Computed values

* rock-salt MgO (100)/cubic VN (100) stack: r²SCAN+rVV10 (remark: this method missed its lab check) bulk static dielectric constant of the film material along the film normal 9.38, ion-clamped dielectric constant of the film's bulk crystal perpendicular to the film plane 3.01